MnFeF5 (P21/c) by r²SCAN+U => modulus of elasticity in shear 28 GPa, Young's modulus (Y) 73 GPa